1. Zn2SeTe in P3m1, neutral Zn vacancy (next to 1 Se and 3 Te), under +3% of biaxial strain in the (0001) plane, 36-atom cell, from the pure elements: WC (remark: doubtful: it includes the strain energy of another functional's geometry) formation energy 2.2 eV
2. Cl2 I1 Na3 in #15: PBEsol electron effective mass 0.34 m_e
3. CuPt-ordered InP0.5As0.5, (11-20) face, film thickness 6.4 Å: PET-OMat-S (machine-learned potential) surface energy 0.5 J/m2
4. B1 yttrium monosulphide, (001) face, film thickness 13.8 Å: r2SCAN+rVV10 work function 2.4 eV
5. Sr2SnTiO6 in P4/mmm: HSEsol calculated band gap 4.5 eV
6. Hf1 N1 Zr1 in #65, (100) face, film thickness 11.2 Å: r2SCAN work function 3.6 eV
7. SrAu5 in P6/mmm, neutral Au vacancy (8-fold site), 54-atom cell: r2SCAN density of states within about 0.4 eV of the Fermi level 0.326 states/eV per atom
8. Mo1 Se2 Te2 W1, two-dimensional crystal: vdW-DF-cx ionization potential 5.1 eV
9. elemental iron (Fe) in #139: PBE density of states within about 0.4 eV of the Fermi level 1.271 states/eV per atom, largest spin moment on one atom 1.589 μB [experimental value: Fe (γ, Fm-3m): ordered moment 0.7 μB (for Fe, neutron diffraction)]
10. Li9 N1 P2 in #166: LDA (remark: doubtful: it includes the strain energy of another functional's geometry) energy of mixing from Li3N and Li3P in the P6/mmm structure 40.98 meV/atom
11. Fe3 Ga1 O6 in #146: PBE+U magnetic moment 1.5 μB/atom
12. fluorite-type CoSi2 in Fm-3m: optB86b-vdW calculated band gap 0.0 eV
13. Co1 Cu1 in #164, (10-10) face, film thickness 6.5 Å: PBEsol density of states within about 0.2 eV of the Fermi level 0.808 states/eV per atom, spin polarisation near the Fermi level -58.40 %, largest spin moment on one atom 1.734 μB
14. As1 Sc1 Se2 Te1 in #160: PBE+D3(BJ) volume 24 Å³/atom
15. Ge1 O8 Si1 Zr2 in #47: r2SCAN volume 11 Å³/atom
16. HfTiSi4 in Amm2, (010) surface, 7.2 Å film: PBEsol density of states within about 0.2 eV of the Fermi level 0.656 states/eV per atom